Re2AlB2 [Cmmm] | LDA | volume 10.4 Å³ per atom
monoclinic ZrSnS4 [P2/m, monoclinic], freestanding sheet, layer count 2 | r2SCAN | calculated smallest direct gap 1.244 eV
rhombohedral HgZnSeS [R3m, rhombohedral] | LDA | volume 22.7 Å³ per atom
monoclinic HfTi4N5 [C2/m, monoclinic], neutral Ti-site vacancy (V_Ti) (site 2 of 2), relative to the pure elements, supercell of 30 atoms | LDA (remark: doubtful: it includes the strain energy of another functional's geometry) | defect formation energy 3.85 eV